First-principles data

bare NiAl(110), C atom (in a molecule with no bond to the surface; bonded to 3 H and C; one of 2 alike) of intact adsorbed Ru(EtCp)2, coverage 1.08 per nm² | RPBE ΔSCF on r2SCAN+rVV10 geometries (remark: not checked against measurements; the hole is probably overscreened in this small cell) | core-level C 1s binding-energy shift (relative to C bonded to 3 H and C in gaseous Ru(EtCp)2, after adding the adsorbate-free surface's work function) -0.96 eV
gas-phase abstraction Cu(iPr-amd) + H → Cu(CH3CH(CH2)NC(CH3)NCH(CH3)CH3) + H2, iPr-amd: N,N'-diisopropylacetamidinate | ωB97X-D3(BJ) | length of the reacting C–H bond in the first reactant 1.10 Å | MBO(C–H) for the reacting bond in the first reactant 0.97 | Cu partial charge in the first reactant (Hirshfeld scheme) 0.36 e | first-reactant Hirshfeld net charge on the reacting C -0.13 e
ZnO (wurtzite), Li content 8.33% and Ga content 8.33% of cation sites, zero stress, one Zn₄₀Li₄Ga₄O₄₈ special quasirandom structure (SQS) | r2SCAN+rVV10 (remark: not checked against measurements) | lattice constant a 3.217 Å | unit-cell dimension along the c axis 5.159 Å
amorphous Ga2O3, O atom (bonded to 4 Ga; 2.87 Å from the defect) at an O vacancy (charge 0; the missing O was bonded to 2 Ga; nearest metals Ga at 1.3 Å, Ga at 1.6 Å, Ga at 3.0 Å, Ga at 3.5 Å and Ga at 3.7 Å) | HSE06 on r2SCAN geometries (remark: such values missed their lab check; a learned potential made the glass; includes a lasting rearrangement of the glass; the sign means little, as η is near 1) | C_Q(¹⁷O) 1.89 MHz
gaseous triisobutylaluminium (Al(iBu)3), Al atom (bonded to 3 C), isolated molecule | r2SCAN ΔSCF on r2SCAN+rVV10 geometries (remark: its lab check passed, but lacked some of these elements; its calibration, in a metal, may not carry over) | Al 2p3/2 ionization potential (IP, relative to vacuum, aligned to one experimental line) 78.68 eV
amorphous phase of In-Ga-Zn-O with 1:1:4 cation stoichiometry, O atom (bonded to 2 Ga and 2 Zn; 2.94 Å from the defect) at an O vacancy (charge +2; the missing O was bonded to 1 Ga and 3 Zn; nearest metals Zn at 2.2 Å, Zn at 2.4 Å, Ga at 2.4 Å, Zn at 2.6 Å and Ga at 3.1 Å) | HSE06 on r2SCAN geometries (remark: such values missed their lab check; a learned potential made the glass) | C_Q(¹⁷O) 3.49 MHz
bare Mo(110), reaction MoOCl4 → MoCl4* + O* at a full inhibitor layer of butylphosphonic acid (bound by BuPO3H2 → PC4H10O3* + ½ H2; 5.9 per nm²), 1.54 nm² cell | optB88-vdW//r2SCAN+rVV10 (remark: not checked against measurements; its electronic state is in doubt; other bonds change too; the inhibitors move aside, over an unknown barrier; the top may be a constrained point on the way into the layer) | transition-state energy relative to the separated reactants 7.15 eV | change in transition-state energy due to the inhibitor (inhibited − uninhibited, most favorable site on each) 12.75 eV
TiSi2 (space group Fddd), off-center O on Ti's site, with a the shortest axis and c the longest | RPBE (remark: not checked against measurements) | E_f − E_f,min for O sites, Ti-rich limit bounded by zero native defect formation energy 2.69 eV | E_f − E_f,min for O sites, Si-rich limit bounded by zero native defect formation energy 0.00 eV | E_f − E_f,min for O sites at mid-range chemical potentials 0.65 eV
Ge-O bond breaking by HCl(aq) in a cluster model of germanium (GeH(GeH₃)₂-OH), 3 additional explicit water molecules, 1 M preassociated etchant, associative pathway | ωB97M-V/C-PCM//B3LYP-D4 (remark: this method missed its lab check; the change with temperature is unreliable) | log10 of the pseudo-first-order Eyring rate constant per bond in s⁻¹ at 80 °C and 1 mol/L preassociated etchant 8.6
Me3SiCl/Ru(0001) (clean surface), associative (non-dissociative) adsorption at 0.99 nm⁻² | vdW-DF2 (remark: the same calculation in r2SCAN+rVV10 missed its lab check; at best metastable, as a reacted form is lower in r2SCAN+rVV10) | adsorption energy, defined as E(adsorbate/surface) − E(surface) − E(free adsorbate) -0.49 eV
bare (100) face of TiN, reaction MoO2Br2 → MoO2Br* + Br* at a full inhibitor layer of butanethiol (bound by BuSH → C4H9S* + ½ H2; 5.6 per nm²), surface cell area 1.78 nm², p = 10 Pa | transition-state theory on rev-vdW-DF2//r2SCAN+rVV10 (remark: not checked against measurements; from a constrained structure, not a true saddle; other bonds change too; the inhibitors move aside, over an unknown barrier; the reference layer relaxed to a lower form; the top may be a constrained point on the way into the layer; with estimated vibrations) | Arrhenius activation energy of the reaction from the adsorbed state at 400 °C 1.65 eV | log k (base 10, k in s⁻¹) for the surface reaction from the adsorbed state at 400 °C 0.3 | decadic logarithm of the reverse reaction rate constant, k in s⁻¹, at 400 °C -1.7 | log10 of the one-way (forward) rate per site in s⁻¹ at 400 °C, with no reverse reaction -11.2
methylated amorphous SiO2 (a model of SiOCH), with 2.8 Si-CH3 and 1.4 OH per nm², carrying the product of O-H* + Ru(PhEt)(Et-chd) → O-Ru(PhEt)(Et-chd·H)*, reaction Ru(PhEt)(Et-chd·H)* + H2 → Ru(Et-chd·H)(H2)* + PhEt (with further changes of bonds), surface cell area 1.45 nm², p = 10 Pa | transition-state theory on optB88-vdW//r2SCAN+rVV10 (remark: not checked against measurements; a structure isn't fully relaxed; one patch of a glass that a learned potential made; other bonds change too; the slab may have a lower form; with estimated vibrations) | Arrhenius activation energy of the gaseous product's desorption step, 250 °C 0.59 eV | log10 k_des (k_des in s⁻¹) for the gaseous product at 250 °C 11.2
gas-phase oxidative addition WCp2 + CH3OH → WH(CH3O)Cp2 | ωB97M-V//ωB97X-D3(BJ) (remark: this method missed its lab check on transition metals' reaction enthalpies; strong spin-orbit coupling is left out) | enthalpy change from reactants to products at 298 K -148.9 kJ/mol | ΔG_r at 1 bar and 100 °C -75.5 kJ/mol | ΔG_r at 1 bar and 200 °C -56.0 kJ/mol | ΔG_r at 1 bar and 300 °C -36.8 kJ/mol | ΔG_r at 1 bar and 400 °C -17.7 kJ/mol
low-k organosilicate glass (SiCOH) with a 1:3 CH3:Si ratio (Si₃₀C₁₀O₅₅H₃₀ supercell), reaction Si-CH3 + H2 → Si-H + CH4 of one molecule with one Si-CH3 bond, at one 1.83 Å bond picked for a low product, with the attacked Si bonded to 3 O and 1 C, and the leaving C to 3 H and 1 Si at angles of 110°, 111° and 112° to the bond, before the molecule comes | r2SCAN+rVV10 (remark: the glass is a bond-switching model) | net charge on the attacked Si by Bader partitioning 3.15 e | Bader charge q(C) of the leaving atom -0.73 e
gaseous MoCp(CO)2⁺, cation of: dicarbonyl(cyclopentadienyl)molybdenum | ωB97M-V//ωB97X-D3(BJ) (remark: a ground state's spin is unsure) | ground-state 2S + 1 value 3
InP (F-43m) with Ge on 1.56% of the In sites (3.1×10²⁰ cm⁻³), periodic array of neutral dopants, at the undoped r2SCAN+rVV10 lattice, no spin-orbit coupling | LAK on r2SCAN geometries (remark: not checked against measurements; its carriers are neither clearly free nor bound; the conduction band edge is ill-defined) | energy change from undoped to doped crystal for the lowest majority-spin sublevel of the conduction band minimum -0.235 eV | spectral weight of the lowest CBM-derived majority-spin level 55 % | energy shift upon doping of the second-lowest majority-spin level of the split conduction band minimum 0.197 eV | spectral weight of the second-lowest level into which the conduction band edge splits (majority spin) 44 %
Hf₀.₅Zr₀.₅O₂ (polar orthorhombic, Pca2_1) co-doped with Y on 6.25% and Ce on 3.12% of cation sites, with charge-compensating vacancies on 1.56% of the O sublattice, stress-free, one Zr₁₅Hf₁₄Y₂CeO₆₃ SQS, homogeneous ferroelectric reversal along the tetragonal-mediated path | HSE06 on r2SCAN+rVV10 geometries (remark: not checked against measurements) | ferroelectric switching barrier 43.3 meV per formula unit
fluorinated rutile SnO₂(110) slab with 9.3 surface F per nm², reaction Sn* + 4 F* + 2 HCOOH(g) → Sn vacancy + SnF2(HCOO)2(g) + 2 HF(g) at a top Sn atom (originally bonded to 5 O and 1 F), 1.29 nm² supercell | RPBE//r2SCAN+rVV10 (remark: r2SCAN+rVV10 missed its lab check on which materials etch; sensitive to the slab's thickness) | energy of the overall reaction per atom removed 2.56 eV
reaction HI* + O* → OH* + I* on Si-terminated hexagonal MoSi2(10-11) | rev-vdW-DF2 (remark: this method missed its lab check) | E_act vs. separately adsorbed reactants 0.10 eV
amorphous phase of In-Ga-Zn-O with 1:3:2 cation stoichiometry, Ga atom (bonded to 5 O; 3.82 Å from the defect) at an O vacancy holding two H (charge +2; as one H on metal and a hydroxyl; the missing O was bonded to 2 Ga and 1 Zn; nearest metals Ga at 1.9 Å, Ga at 2.0 Å, Zn at 2.9 Å, Ga at 3.3 Å and Ga at 3.3 Å) | HSE06 on r2SCAN geometries (remark: such values missed their lab check; a learned potential made the glass) | ⁷¹Ga quadrupole coupling C_Q (eQV_zz/h) 25.9 MHz
gaseous Hf(EtCp)(NMe2)3, name: tris(dimethylamido)(ethylcyclopentadienyl)hafnium | binary-encounter-Bethe (BEB) theory on Hartree-Fock orbitals with an ωB97M-V threshold (remark: not checked against measurements; Hartree-Fock's electronic state may differ from DFT's) | electron-impact TICS at 50 eV 40.6 Å² | electron-impact TICS at 70 eV 43.3 Å² | electron-impact TICS at 100 eV 42.2 Å² | electron-impact TICS at 200 eV 33.6 Å² | electron-impact TICS at 500 eV 19.7 Å² | electron-impact TICS at 1000 eV 12.0 Å²
gaseous ZnMe(OPh), name: methyl(phenoxo)zinc | ωB97M-V//ωB97X-D3(BJ) (remark: not checked against measurements) | vertical IP 7.84 eV | adiabatic ionization potential 7.55 eV | adiabatic electron affinity 0.24 eV | vertical detachment energy of the anion 1.45 eV
ZrBr₄ adsorption complex on clean Cu(111), associative (non-dissociative) adsorption at 1.14 nm⁻² | r2SCAN+rVV10 | min. d(Zr–Cu), adsorbate Zr to surface Cu 2.42 Å | min. d(Br–Cu), adsorbate Br to surface Cu 2.58 Å | largest change in Br–Zr bond distance upon adsorption 0.198 Å
Si3Ge (P-4m2) with As on 12.5% of the Ge sites (1.5×10²¹ cm⁻³), ordered alloy, periodic array of neutral dopants, at the undoped r2SCAN lattice, no spin-orbit coupling | LAK on r2SCAN geometries (remark: the same calculation in HSE06 missed its lab check) | computed doping-induced band gap change between the host-like band edges -0.107 eV
bare Ir(111), etch step XeF2(g) → F (on 1 Ir) + XeF (on 1 Ir) (XeF2 breaking its Xe-F bond), 1.02 nm² cell | r2SCAN+rVV10 (remark: not checked against measurements) | energy change from the separated reactants to the product -1.87 eV
the gas-phase ion-pair formation e⁻ + AlMe2(NHtBu) → AlMe(NHtBu)⁺ + CH3⁻ + e⁻ | B2GP-PLYP-D3(BJ)//ωB97X-D3(BJ) (remark: not checked against measurements) | thermodynamic energy threshold E_thr at 0 K 9.36 eV
an isolated pair of neutral Mn and Nb atoms, lowest electronic state found, relative to the separate atoms | scalar-relativistic MP2 (remark: not checked against measurements) | interaction potential at an internuclear distance of 0.35 Å 4590.2 eV | interaction potential at an internuclear distance of 0.4 Å 3191.8 eV | interaction potential at an internuclear distance of 0.45 Å 2290.3 eV | interaction potential at an internuclear distance of 0.5 Å 1674.8 eV | interaction potential at an internuclear distance of 0.6 Å 943.8 eV | interaction potential at an internuclear distance of 0.7 Å 524.0 eV
gaseous Zr(NCO)(OMe)3, name: (isocyanato)trimethoxozirconium | binary-encounter-Bethe (BEB) theory on Hartree-Fock orbitals with an ωB97M-V threshold (remark: not checked against measurements; Hartree-Fock's electronic state may differ from DFT's) | electron-impact TICS at 12 eV 0.378 Å² | electron-impact TICS at 15 eV 1.89 Å² | electron-impact TICS at 20 eV 5.43 Å² | electron-impact TICS at 30 eV 11.9 Å² | electron-impact TICS at 50 eV 18.0 Å² | electron-impact TICS at 70 eV 20.0 Å²
gas-phase reaction AlH2(EtCp) → AlH(EtCp) + H | RPBE//PBE0-D3(BJ) (remark: not checked against measurements) | molar enthalpy of reaction at 298 K 304.3 kJ/mol
gaseous HfOF2⁺, doublet, cation of: difluorooxohafnium | ωB97X-D3(BJ) | Hirshfeld charge on Hf 1.49 e | Hirshfeld charge on O -0.13 e | Hirshfeld atomic charge of each F -0.18 e | Hirshfeld spin population on the Hf atom 0.05 | Hirshfeld spin population on the O atom 0.93 | Hirshfeld spin population on each F atom 0.01
the aqueous equilibrium [Hf(OH)4(H2O)2] + CH2O2 ⇌ [Hf(CHO2)(OH)3(H2O)2] + H2O, ligand, in any protonation state: formate | r2SCAN-D4/SMD//B3LYP-D4 with no outer waters (remark: not checked against measurements, and ωB97M-V/SMD's mean absolute error on binding constants is 8.1 log units) | log K at 25 °C 6.6
AlN (wurtzite), Mg content 8.33% and Ti content 8.33% of cation sites, σ = 0, monodomain, single SQS configuration, Al₄₀Mg₄Ti₄N₄₈ | HSE06 hybrid DFT (remark: not checked against measurements) | piezoelectric modulus e33 1.84 C/m² | piezoelectric modulus e31 -0.59 C/m² | piezoelectric modulus e15 -0.26 C/m² | e31,f -1.28 C/m²